{"formula": "monoclinic Ta2CSeS", "sg": "#10", "xc": "r2SCAN+D3(BJ)", "energy of formation [eV/atom]": -1.03}
{"formula": "trigonal BaBe2ZnB2O6F2", "sg": "#147", "case": "neutral antisite zinc on the beryllium sublattice, 42-atom cell, from the pure elements", "xc": "r2SCAN+rVV10", "defect formation energy [eV]": 3.65}
{"formula": "orthorhombic OsOF3", "sg": "#63", "xc": "rev-vdW-DF2", "remark": "doubtful", "density of states within about 0.2 eV of the Fermi level [states/eV per atom]": 0.151}
{"formula": "cubic Nb6CoRh", "sg": "#200", "xc": "HSE06", "energy of formation [eV/atom]": -0.15}
{"formula": "orthorhombic Fe4PdNi5(110) slab", "sg": "#47", "case": "6.1 Å film", "xc": "LDA", "remark": "doubtful: it includes the strain energy of another functional's geometry", "surface energy [J/m2]": 2.79}
{"formula": "trigonal Ti2Ni3Cu", "sg": "#164", "xc": "r2SCAN", "lattice constant a [Å]": 4.145, "lattice constant c [Å]": 4.995}
{"formula": "monoclinic Pd2SnTe3Se3", "sg": "#8", "case": "neutral palladium vacancy defect (site 1 of 2), 27-atom cell, from the pure elements", "xc": "HSE06", "remark": "doubtful: it includes the strain energy of another functional's geometry", "defect formation energy [eV]": 1.66}
{"formula": "trigonal PtNiCuAl3", "sg": "#156", "case": "neutral antisite copper on the platinum sublattice, 36-atom cell", "xc": "HSE06", "density of states within about 0.4 eV of the Fermi level [states/eV per atom]": 0.208}
{"formula": "monoclinic ordered MgSn0.5Ge0.5N2", "sg": "#7", "case": "copper replacing magnesium (site 1 of 2), 25% Cu", "xc": "HSEsol", "remark": "doubtful", "calculated widest gap near the Fermi level [eV]": 1.749}
{"formula": "Sr2Rh", "sg": "Fm-3m", "xc": "HSE06", "remark": "doubtful: it includes the strain energy of another functional's geometry", "energy of formation [eV/atom]": -0.14}
{"formula": "Nb2Te", "sg": "P4/nmm", "xc": "r2SCAN+D3(BJ)", "density of states within about 0.4 eV of the Fermi level [states/eV per atom]": 0.624}
{"formula": "orthorhombic ScTi7Ni4", "sg": "#74", "case": "middle pair", "xc": "HISS", "density of states within about 0.4 eV of the Fermi level [states/eV per atom]": 0.524}
{"formula": "orthorhombic Zr4Fe2As3", "sg": "#38", "xc": "PBEsol", "bulk modulus [GPa]": 153}
{"formula": "monoclinic Pd7Sn4Pb4", "sg": "#6", "xc": "r2SCAN", "density [g/cm³]": 10.66, "mean distance to the nearest neighbour [Å]": 2.753, "lattice constant a [Å]": 5.703, "lattice constant b [Å]": 4.243, "lattice constant c [Å]": 13.49, "β of the conventional cell [°]": 102.2}
{"formula": "monoclinic SnSe5", "sg": "#12", "case": "atomically thin sheet, 2 layers", "xc": "MACE-MPA-0+D3(BJ) (machine-learned potential)", "cleavage energy [J/m2]": 0.40}
{"formula": "monoclinic CuIn4", "sg": "#12", "xc": "HSE12s", "density of states within about 0.4 eV of the Fermi level [states/eV per atom]": 0.346}
{"formula": "YAgS2", "sg": "P2/m", "case": "(100) surface, 19.4 Å film", "xc": "r2SCAN+SOC", "ionization energy [eV]": 5.10}
{"formula": "monoclinic TlIn5S6", "sg": "#11", "case": "zinc replacing thallium, 1 in 4", "xc": "PBEsol", "calculated widest gap near the Fermi level [eV]": 0.825, "calculated gap between filled and empty levels [eV]": 0.000}
{"formula": "monoclinic ScSeS(001) slab", "sg": "#12", "case": "15.1 Å film", "xc": "HSE06", "calculated smallest direct gap [eV]": 2.042}
{"formula": "monoclinic cesium tetrafluoroantimonate(III)", "sg": "#5", "case": "(100)-oriented surface, 7.5 Å film", "xc": "HSE06", "surface energy [J/m2]": 0.09}
{"formula": "tetragonal Ru2CoNiAl4", "sg": "#139", "xc": "PBEsol", "elastic constant C33 [GPa]": 333.1, "elastic constant C44 [GPa]": 124.3, "Poisson's ratio (Hill average)": 0.264, "longitudinal speed of sound in a polycrystal [km/s]": 6.937, "transverse speed of sound in a polycrystal [km/s]": 3.929, "elastic Debye temperature [K]": 561.9}
{"formula": "IrRh2Pt", "sg": "P4/mmm", "xc": "PBEsol+DMFT", "calculated band gap [eV]": 0.00}
{"formula": "TaGeTe4", "case": "bismuth replacing germanium in a sheet, 1 in 6", "xc": "HISS", "remark": "doubtful: the cells may differ in a second way, such as a distortion that only some of them made, so their differences needn't come from the stated change", "work function [eV]": 4.75}
{"formula": "orthorhombic Cd6Se5Te", "sg": "#25", "xc": "DD-RSH-CAM", "calculated widest gap near the Fermi level [eV]": 1.531, "calculated gap between filled and empty levels [eV]": 1.531}